Mn solute at the Σ19(116)[1-10] symmetric tilt GB in bcc Mo, substitutional solute on the Mo site, 3.27 atoms nm⁻² by r²SCAN + Landauer transport (remark: this method missed its lab check on pure metals' clean boundaries; what a magnetic solute adds depends strongly on the functional; the functionals differ on the solute's moment; may not be converged; the boundary changed form in its last relaxation) -> specific resistance added to the clean boundary's -0.1 fΩ m², specific resistance 0.751 fΩ m², mean electron reflection probability 48.2 %, Landauer conductance per area 0.6422 ×10¹⁵ S/m²
Mo-decorated (10-11)[1-210] symmetric tilt grain boundary in hcp Ru, substitutional solute on the Ru site, 7.6 atoms nm⁻² by PBEsol + Landauer transport (remark: the same calculation in r2SCAN missed its lab check on pure metals' clean boundaries; may not be converged) -> specific resistance added to the clean boundary's 0.157 fΩ m², specific resistance 0.441 fΩ m², mean electron reflection probability 41.6 %, Landauer conductance per area 0.9440 ×10¹⁵ S/m²